Simulation summary

Calculations on rhombohedral AlYN₂(112̄0) surface (space group R3̄m) (slab thickness = 8.0 Å) with HSE yield a computed band gap of 1.9 eV.
Calculations on a 2D sheet of monoclinic In₆Se₅S (space group Cm) (1L) with PBE+D3(BJ) yield a mean distance to the nearest neighbour of 2.630 Å, a height between the outermost atoms of 5.434 Å, a lattice constant a of 4.006 Å and a lattice constant b of 20.77 Å.
Calculations on HfTa3Nb2N6 (space group Cm) with r²SCAN yield a density of states within about 0.4 eV of the Fermi level of 0.291 states/eV per atom.
Calculations on C16 CuAl₂(101) surface (slab thickness = 5.7 Å) with GGA-PBE yield a density of states within about 0.2 eV of the Fermi level of 0.326 states/eV per atom.
Calculations on 3C-AlN(110) surface (slab thickness = 4.7 Å) with SCAN (remark: doubtful: it includes the strain energy of another functional's geometry) yield a surface energy of 2.6 J/m².
With PBE+SOC, we obtain for monoclinic AlGaInYN₄ (space group Cm) a mean electron effective mass of 0.19 electron masses.
With DFT-LDA, we obtain for a 2D sheet of orthorhombic SnPbO₂ (space group Imma) (2L) an electron affinity of 3.1 eV.
With SevenNet-0 (machine-learned potential), we obtain for an As-on-Ge substitution (As(Ge)) in tetragonal Ca₄SiGe (space group P4/mmm) (1 out of 4) a substitution energy of -1.5 eV.
Calculations on a 2D sheet of Pt₂Sn₂Se₇S with HSE06@PBE (remark: doubtful: the reference from which the result counts may be unsound) yield an electron affinity of 4.3 eV.
Calculations on a Cl-on-Se substitution (Cl(Se)) (site 4 of 5) in trigonal Mo₄S₂Se₅Te (space group P3m1) (x_Cl = 20%) with PBE+D3(BJ) yield a lattice constant a of 3.254 Å, a lattice constant c of 25.44 Å, a mean distance from the doped site to its 3 nearest neighbours of 2.579 Å and a change in volume per atom of -0.325 %.
Calculations on monoclinic GeSiO₄(100) surface (space group P2₁) (slab thickness = 13.2 Å) with optB86b-vdW yield an ionization potential of 7.1 eV.
With GGA-PBE, we obtain for trigonal NaKGe₇ (space group P3m1) a formation energy of 0.0 eV per atom.
With rev-vdW-DF2+U, we obtain for corundum V₂O₃(0001) surface (slab thickness = 9.5 Å) (remark: doubtful) a work function of 3.1 eV. Experimentally, V2O3 (R-3c) has a work function of 4.9 eV (photoemission spectroscopy).
With PBE+D4, we obtain for α-quartz SiO₂(0001) surface (slab thickness = 10.9 Å) an electron affinity of 4.6 eV. Experiment gives SiO2 (phase not stated) an electron affinity of 0.9 eV.
With GGA-PBE, we obtain for rhombohedral AlBAs₂(112̄0) surface (space group R3m) (slab thickness = 16.7 Å) a computed smallest direct gap of 0.708 eV.
With r2SCAN+D3(BJ), we obtain for the (001) surface of CrB-type CaSi (space group Cmcm) (9.7 Å film) a computed band gap of 0.0 eV.